Formula  Space group  System  Method  VBM depth below vacuum [eV]
Ga2SnO4  Ama2  (010) surface, ending in Sn over 2 O, from the bulk band edges  HSE  6.25
Cu1 La2 O4  Cmce, orthorhombic  (001) facet, terminated by half a plane of O, with O beneath, from the bulk band edges  r²SCAN  4.56
tetragonal spinel ZnMn₂O₄  -  (001) facet, terminated by half a plane of Zn, with Mn₂O₄ beneath, from the bulk band edges  HSE  6.33
Sr3Ga2O6  I4/mmm  (103) surface, ending in O over Sr, from the bulk band edges  HSE  6.04
Bi1 S2  P2₁, monoclinic  (100) facet, S-terminated, with S and BiS beneath, from the bulk band edges  r²SCAN+rVV10  5.75
KSi2P3  C2/c  (11-1) surface, ending in 2 P over Si and 2 P, from the bulk band edges  r²SCAN  4.68
As1 Ca1 Cu1  P6₃/mmc, hexagonal  (101̄1) facet, terminated by half a plane of Ca, with Cu beneath, from the bulk band edges  r²SCAN  2.31
Cd1 Te2 Zn1  P4̄m2, tetragonal  (100) facet, ZnTe-terminated, with CdTe beneath, from the bulk band edges  HSE  5.68
Ba2YInSe5  Cmc21  (010) surface, ending in Se over InSe, from the bulk band edges  r²SCAN+rVV10  6.03
Ag1 Hf1 S4 Y1  Imma, orthorhombic  (001) facet, Hf₂S₄-terminated, with Ag beneath, from the bulk band edges  r²SCAN  5.90
Cu2 Mg1 O4  I4₁/a, tetragonal  (211) facet, Cu-terminated, with O beneath, from the bulk band edges  r²SCAN  6.78
Ce1 O4 Sr2  Pbam, orthorhombic  (110) facet, Sr-terminated, with O beneath, from the bulk band edges  r²SCAN  3.86
Cu2 S3 Te1  Cc, monoclinic  (110) facet, S-terminated, with Te and CuS beneath, from the bulk band edges  r²SCAN  5.11
monoclinic ScOF  -  (001) facet, O-terminated, with F beneath, from the bulk band edges  HSE  8.83
Ag4 O4 Si1  P4₂/n, tetragonal  (110) facet, Ag-terminated, with O beneath, from the bulk band edges  HSE  5.26
Yb₂(C₂O₄)(HPO₃)₂·4H₂O  P1̄, triclinic  (010) facet, H-terminated, with O, O, H, H and P beneath, from the bulk band edges  HSE  8.30